First-principles data

GFN1-xTB (tight binding) predicts that Ga2AlPAs2 (space group P3m1, No. 156) has an elastic constant C44 of 26.94 GPa.
optB88-vdW gives Sr2HfTiO6 (space group C2/m, No. 12) an electron effective mass of 0.75 electron masses.
optB86b-vdW predicts that HfPtS4 (space group P2/m, No. 10) has a calculated band gap of 0.68 eV.
PET-OMat-S (machine-learned potential) predicts that Ba2ZrTiO6 (space group P4/mmm, No. 123) has a volume of 14.2 Å³ per atom.
DFT-PBE gives Hf2Zr2C3N (space group R-3m, No. 166) (-2.4% biaxial strain parallel to (0001)) a volume of 12.2 Å³ per atom.
DFT-r2SCAN gives Sc2InAl2N5 (space group R-3m, No. 166) (uniaxial strain ∥ [0001]: +2%) a calculated band gap of 1.79 eV.
Tersoff (force field) predicts that SiGe (space group P3m1, No. 156) (-0.8% biaxial strain parallel to (0001)) has a lowest optical phonon at the zone centre (negative if imaginary) of 79.82 cm⁻¹.
DFT-r2SCAN predicts that NbTi2TaC4 (space group Pmmm) (at 16 GPa) has a volume of 10.5 Å³ per atom.
DFT (LDA) predicts that β-cobalt has a magnetic moment of 1.50 μB per atom. In the lab, Co (Fm-3m) shows a saturation moment per atom of 1.7 μB (fcc, bulk phase value).
DFT-PBEsol predicts that HfNbN2 (space group P-6m2, No. 187) (at the lattice parameters of HfZrN2) has a density of states within about 0.2 eV of the Fermi level of 0.471 states/eV per atom.
DFT-PBEsol predicts that a sheet of HfSTe (+1.5% biaxial strain in its plane) has a lowest optical phonon at the zone centre (negative if imaginary) of 77.26 cm⁻¹.
DFT-PBEsol gives W3Ge2Si4 (space group Cm, No. 8) (+2.25% biaxial strain parallel to (001)) a calculated band gap of 0.00 eV.